First-principles data

When an O vacancy in baddeleyite-type hafnia (charge +1, spin 1/2, on the O site with 3 Hf at a mean 2.08 Å, about C1 symmetry, nucleus: Hf with 6 O at 2.03 to 2.22 Å, 3.44 Å from the atom with the most spin) is calculated with HSE06 (remark: hardly checked against measurements for such a metal; the orbital term is left out, and may be large; the isotropic part lacks core polarization), the ¹⁷⁷Hf isotropic hyperfine parameter a$_{iso}$ is 60.7 MHz and the dipolar ¹⁷⁷Hf hyperfine coupling constant T (A∥ = a$_{iso}$ + 2T) is 8.93 MHz.